clean Pt(111), MoO2Cl2 adsorbed on a full inhibitor layer of trimethoxy(propyl)silane (bound by Si(nPr)(OMe)3 → SiC6H15O3* + ½ H2; 1.8 per nm²), slab cell with a surface area of 1.67 nm² / optB88-vdW//r²SCAN+rVV10 (remark: not checked against measurements) / molecular adsorption energy (negative if bound): -0.62 eV